According to transition-state theory on rev-vdW-DF2//r²SCAN+rVV10, the etch step (*Si)(*SiH)2SiF + H2O(g) → (*Si)(*SiH)SiF(OH) + *SiH2 (H2O breaking the Si-Si chain bond) on Si(110), with one H on each top Si atom (1.25 nm² cell) (remark: r2SCAN+rVV10 missed its lab check on barriers) has a log10 of the rate of passage through the TS in s⁻¹ per free site from the gas-phase reactant at 1 Torr and 25 °C of -23.1, a log10 of the rate of passage through the TS in s⁻¹ per free site from the gas-phase reactant at 1 Torr and 250 °C of -12.2, a log10 of the rate of passage through the TS in s⁻¹ per free site from the gas-phase reactant at 1 Torr and 600 °C of -6.2, a log10 of the rate constant in s⁻¹ for reaction from the adsorbed state at 25 °C of -17.2 and a log10 of the rate constant in s⁻¹ for reaction from the adsorbed state at 250 °C of -5.3.